| crystal | case | method | remark | activation barrier (from the adsorbed state) [eV] | transition-state energy (relative to the separated reactants) [eV] | reverse barrier [eV] | overall barrier (largest rise from any state to a later one) [eV] |
|---|---|---|---|---|---|---|---|
| (100)-oriented germanium with a bare surface of tilted dimers in p(2×2) periodicity | etch step COF2(g) → COF (on 1 Ge) + F (on 1 Ge) (COF2 breaking its C-F bond), 1.28 nm² cell | HSE06-D3(BJ)//r²SCAN+rVV10 | not checked against measurements | 0.40 | 0.06 | 1.87 | 0.40 |